Calculations on HfS2 (hafnium sulfide) in Pca21 with PBE0@PBE yield a calculated smallest direct gap of 3.016 eV.